Within PBEsol ΔSCF on r2SCAN+rVV10 geometries, a surface Ru atom (bonded to 9 Ru, and to 2 C of the adsorbate; 0.1 Å above the adsorbate-free surface's top heavy atom; one of 2 alike) beside reacted Pt(MeCp)Me3 (split into C2H6Pt (on Ru), C6H7 (on Ru) and CH3 (on Ru)) on bare Ru(0001) (coverage 0.99 per nm²) (remark: its lab check passed, but had no case like this; other products may be lower) is found to have a Ru 3d5/2 binding energy (referenced to the Fermi level, calibrated to one measured line) of 279.72 eV and a Ru 3d5/2 BE shift from the substrate signal of -0.28 eV.
A surface Ru atom (bonded to 6 Al and 4 Ru, and to O of the adsorbate; 0.1 Å above the adsorbate-free surface's top heavy atom) beside intact adsorbed MoOCl4 on bare RuAl(110) (coverage 1.00 per nm²) was studied in RPBE ΔSCF on r2SCAN+rVV10 geometries (remark: its lab check passed, but had no case like this; its calibration, in a metal, may not carry over; at best metastable, as a reacted form is lower), where its Ru 3d5/2 binding energy (referenced to the Fermi level, calibrated to one measured line) equals 279.01 eV.